At the HSE06 level, Ca/W co-substituted Hf0.5Zr0.5O2 (monoclinic, P21/c) with cation fractions of 3.12% and 3.12%, respectively (relaxed lattice parameters and positions (zero stress), one Hf15Zr15CaWO64 SQS, no configurational averaging) shows a mean static permittivity (at fixed strain) of 18.7, a lowest principal static permittivity (at fixed strain) of 15.5, a middle principal static permittivity (at fixed strain) of 19.4 and a highest principal static permittivity (at fixed strain) of 21.2.
According to LDA, Ca/Ta co-substituted HfO2 (monoclinic, P21/c) with cation fractions of 3.12% and 6.25%, respectively (relaxed lattice parameters and positions (zero stress), one Hf29Ta2CaO64 SQS, no configurational averaging) has a mean static permittivity (at fixed strain) of 17.9, a lowest principal static permittivity (at fixed strain) of 14.5, a middle principal static permittivity (at fixed strain) of 18.6 and a highest principal static permittivity (at fixed strain) of 20.6.
At the LDA level, rock-salt CaO with 4 Ba for Ca in 16 formula units (one quasi-random cell, stress-free, space group P1, pseudocubic axes a ≤ b ≤ c, single domain at 0 K and fixed strain) (remark: the same calculation in r2SCAN+rVV10 missed its lab check) shows a mean static permittivity of 22.8, a static permittivity along a of 23.8, a static permittivity along b of 23.2 and a static permittivity along c of 21.6.
At the PBEsol level, (Dy + F)-doped rutile TiO2 (16-f.u. cell, 1 Ti replaced with Dy, 1 O replaced with F) (energetically preferred among the configurations studied, no residual stress, space group No. 8 (Cm), a ≤ b (ideal rutile host axes), monodomain at 0 K with strain held fixed) (remark: the same calculation in r2SCAN+rVV10 missed its lab check; the rutile cell can't hold a distortion that may lower it; the cell is polar, so this may be a frozen ferroelectric's response; undoped rutile TiO2 comes out much too soft) shows a mean static permittivity of 216, a static permittivity along a of 174, a static permittivity along b of 178 and a static permittivity along c of 297.
At the PBEsol level, perovskite-type BaTiO3 in which magnesium replaces 1 of the titanium atoms and lanthanum replaces 2 of the barium atoms in 8 formula units (lowest-energy configuration found, relaxed at zero stress, space group Cm, pseudocubic axes a ≤ b ≤ c, single domain, clamped, 0 K) (remark: the same calculation in r2SCAN+rVV10 missed its lab check; a very soft mode makes the permittivity uncertain along one axis; functionals disagree on whether it's polar; the cell is polar, so this may be a frozen ferroelectric's response) shows a mean static permittivity of 211, a static permittivity along a of 520, a static permittivity along b of 55.8 and a static permittivity along c of 55.8.
According to PBEsol, strontium-doped tetragonal ZrO2 (P42/nmc), 3.12% of cation sites, with O vacancies on 1.56% (compensating) plus 1.56% (uncompensated) of O sites (relaxed lattice parameters and positions (zero stress), one Zr31SrO62 SQS, no configurational averaging) (remark: the same calculation in r2SCAN+rVV10 missed its lab check) has a mean static permittivity (at fixed strain) of 57.2, a lowest principal static permittivity (at fixed strain) of 22.8, a middle principal static permittivity (at fixed strain) of 68.4 and a highest principal static permittivity (at fixed strain) of 80.3.
At the HSE06 level, HfO2 (monoclinic, P21/c) with an Se anion-site fraction of 6.25% (supercell of Hf32O60Se4, σ_ij = 0 for all components) shows a mean static permittivity (at fixed strain) of 19.9, a lowest principal static permittivity (at fixed strain) of 17.1, a middle principal static permittivity (at fixed strain) of 20.4 and a highest principal static permittivity (at fixed strain) of 22.2.
According to LDA, Pca2₁ ZrO2 with 12.5% Y on cation sites, compensated by vacancies on 3.12% of O sites ((001) film, 0% biaxial strain, one Zr28Y4O62 SQS) (remark: not checked against measurements; a more distorted form of the stress-free polar phase is lower) has a mean static permittivity (at fixed strain) of 28.2, a static permittivity normal to the film (at fixed strain) of 38.3, a mean optical permittivity of 5.27, a static permittivity along the long axis a (at fixed strain) of 20.6, a static permittivity along b (at fixed strain) of 25.7 and a static permittivity along the polar axis c (at fixed strain) of 38.3.
According to r²SCAN, cation-anion co-doped m-ZrO2 (P21/c), V on 3.12% of cation sites, N on 1.56% of anion sites (relaxed lattice parameters and positions (zero stress), one Zr31VO63N SQS, no configurational averaging) has a mean static permittivity (at fixed strain) of 20.7, a lowest principal static permittivity (at fixed strain) of 17.4, a middle principal static permittivity (at fixed strain) of 21.8 and a highest principal static permittivity (at fixed strain) of 22.8.